KAgZrS3 (P21/m) by r²SCAN+rVV10 -> magnetic moment 0.00 μ_B/atom
Al1 Tm1 Zn1 (P6₃/mmc, hexagonal) by r²SCAN (remark: 4f moments left out) -> magnetic moment 0.00 μ_B/atom
MnFe3Al4 (P4/mmm) by r²SCAN -> magnetic moment 0.07 μ_B/atom
Gd3 O7 Ru1 (Cmcm, orthorhombic) by r²SCAN+rVV10 (remark: the magnetic order is undecided) -> magnetic moment 0.36 μ_B/atom
BaPd2Bi2 (P21/m) by r²SCAN -> magnetic moment 0.00 μ_B/atom
Mg1 Na2 Sn1 (P6₃/mmc, hexagonal) by optB86b-vdW -> magnetic moment 0.00 μ_B/atom
Ba1 Bi2 Hg3 (C2/m, monoclinic) by r²SCAN+rVV10 -> magnetic moment 0.00 μ_B/atom
Sc2SeS2 (Immm) by HSE06 -> magnetic moment 0.00 μ_B/atom
Ca1 O8 P2 Sr2 (R3̄m, rhombohedral) by r²SCAN -> magnetic moment 0.00 μ_B/atom
Bi1 P3 Sn2 Zn2 (C2, monoclinic) by r²SCAN+rVV10 -> magnetic moment 0.00 μ_B/atom
O4 Pt2 Sr1 (I4₁/a, tetragonal) by r²SCAN -> magnetic moment 0.00 μ_B/atom
Ga1 La1 Se2 (Pm, monoclinic) by HSE06+D3 -> magnetic moment 0.00 μ_B/atom
Co16 Ga1 Ru47 (Cm, monoclinic) by r²SCAN -> magnetic moment 0.00 μ_B/atom
MgOsO4 (Cmmm) by r²SCAN+rVV10 -> magnetic moment 0.00 μ_B/atom
hexagonal FeInO₃ by r²SCAN+U -> magnetic moment 0.00 μ_B/atom
hexagonal perovskite Ba₅Ta₄O₁₅ by HSE06 -> magnetic moment 0.00 μ_B/atom